DFT results

Compound & Symmetry & Case & Functional & Remark & Result \\
\hline
TaVN & P3m1, #156 & - & r²SCAN+SOC & - & density of states within about 0.2 eV of the Fermi level 0.493 states/eV per atom; mean Fermi velocity 4.632 10⁵ m/s \\
Ir$_2$Rh & I4/mmm, #139 & (100)-oriented surface, 5.4 Å film & EV93 & - & density of states within about 0.2 eV of the Fermi level 1.863 states/eV per atom \\
Nb$_2$CSe$_2$ & R-3m, #166 & sheet, 2 layers & r²SCAN+D3(BJ) & - & density of states within about 0.2 eV of the Fermi level 0.229 states/eV per atom \\
RhCo2 & P4/nmm & (100) surface, 10.3 Å film & DFT-PBEsol & - & density of states within about 0.2 eV of the Fermi level 1.365 states/eV per atom; spin polarisation near the Fermi level -30.61 %; largest spin moment on one atom 1.904 μB \\
TiNb$_2$Zn$_6$ & P6/mmm, #191 & - & DFT-PBEsol & - & density of states within about 0.2 eV of the Fermi level 0.588 states/eV per atom; shear modulus (Hill average) 91.16 GPa; Young's modulus (Hill average) 224.9 GPa; elastic constant C11 268.4 GPa; elastic constant C12 80.10 GPa; elastic constant C13 86.66 GPa \\
Ti$_3$AgS$_6$ & R-3, #148 & (11-20)-oriented surface, 5.8 Å film & r²SCAN+D3(BJ)-ATM & - & density of states within about 0.2 eV of the Fermi level 0.952 states/eV per atom \\
Ti$_3$Ru$_3$Ni$_2$Al$_2$ & Amm2, #38 & (010)-oriented surface, 4.1 Å film & HSEsol & - & density of states within about 0.2 eV of the Fermi level 0.486 states/eV per atom \\
NbSe$_4$ & P4/mcc, #124 & (100)-oriented surface, 5.9 Å film & DFT-PBEsol & doubtful & density of states within about 0.2 eV of the Fermi level 0.376 states/eV per atom \\